r²SCAN+SOC gives the (100) surface of Pt4Cu5Al intermetallic (P-1) (thickness t = 8.4 Å) a density of states within about 0.2 eV of the Fermi level of 0.391 states/eV per atom.
vdW-DF3-opt1 predicts that a neutral strontium vacancy defect (next to 7 Cu and 6 Sr) in Sr4Cu3Ga intermetallic (Pmm2) (cell size N_atoms = 32) has a density of states within about 0.4 eV of the Fermi level of 0.668 states/eV per atom.
r²SCAN+rVV10 gives a neutral potassium vacancy defect in KHg2AlS4 (potassium mercury aluminum sulfide) (I222) (32-atom supercell, referenced to the pure elements) a formation energy of 4.68 eV.
PBEsol gives the (100) surface of trirutile-type nickel(II) antimonate (thickness t = 7.0 Å) a largest spin moment on one atom of 1.545 μB.
GLLB-SC predicts that B4P3As (I-42m) (remark: doubtful) has an electron effective mass of 0.30 electron masses.
HSE06 gives substitutional chlorine on the oxygen site (site 1 of 2) in Na5NpO6 (sodium neptunium oxide) (C2/m) (1/18 substitution) (remark: doubtful) a calculated widest gap near the Fermi level of 2.745 eV.
PBEsol+D3(BJ) predicts that Cs substituting for Ba (8-fold site) in Ba3SiO5 (I4/mcm) (1 in 12) (remark: doubtful: the moment doesn't fit the electron count, so bands are partly filled on this k-mesh) has a net spin moment of the cell of 0.746 μB and a largest spin moment on one atom of 0.322 μB.
r²SCAN+D3(BJ) predicts that Sc substituting for Ca in SrCaNI (R3m) (1 in 7) (remark: doubtful: the moment doesn't fit the electron count, so bands are partly filled on this k-mesh) has a net spin moment of the cell of 0.544 μB and a largest spin moment on one atom of 0.024 μB.
HSEsol predicts that the (100) surface of MgZn4S4Se (Imm2) (thickness t = 7.7 Å) has an electron affinity of 3.29 eV.
r²SCAN+D3(BJ)-ATM gives the (11-20) surface of calcium hafnium oxide (R-3) (thickness t = 8.3 Å) an electron affinity of 1.98 eV.
PBEsol predicts that the (110) surface of PdNi3 (P4/mmm) (5.5 Å film) has a work function of 5.02 eV.
PBEsol gives V3W3Cr2 (Immm) a density of states within about 0.2 eV of the Fermi level of 0.574 states/eV per atom, a shear modulus (Hill average) of 102.3 GPa, a Young's modulus (Hill average) of 272.0 GPa, a Poisson's ratio (Hill average) of 0.329, a longitudinal speed of sound in a polycrystal of 5.696 km/s and a transverse speed of sound in a polycrystal of 2.874 km/s.